Computed values

LDA predicts that Pd2Pt2SiGe in Imma (remark: doubtful: it includes the strain energy of another functional's geometry) has a PdPtGe–PdPtSi mixing energy (P4/nmm endmembers as reference) of 3.592 meV per atom.